At the r2SCAN level, Pd$_6$Zn$_2$Si (P$\bar{6}$2m, no. 189) shows a modulus of elasticity in shear of 32 GPa and a Young's modulus of 91 GPa.
At the r2SCAN level, TiSi$_2$O$_6$ (C2/m, no. 12) shows a modulus of elasticity in shear of 52 GPa and a Young's modulus of 130 GPa.
At the r2SCAN level, Cm3TaO7 (Pnma) shows a modulus of elasticity in shear of 72 GPa and a Young's modulus of 181 GPa.
According to r2SCAN, Zn4PtO5 (P42/mmc) has a modulus of elasticity in shear of 36 GPa and a Young's modulus of 101 GPa.
According to r2SCAN, LiScC (F-43m) has a modulus of elasticity in shear of 70 GPa and a Young's modulus of 173 GPa.
According to r2SCAN, Ti$_2$Ni$_4$AlGe (P4/mmm, no. 123) has a modulus of elasticity in shear of 49 GPa and a Young's modulus of 136 GPa.
Experimentally, Al2TiO5 (Cmcm) has a Young's modulus of 13 GPa. According to r2SCAN, Al$_2$TiO$_5$ (C2/c, no. 15) has a modulus of elasticity in shear of 129 GPa and a Young's modulus of 326 GPa.
At the r2SCAN level, BaTeS3 (Pnma) shows a modulus of elasticity in shear of 15 GPa and a Young's modulus of 37 GPa.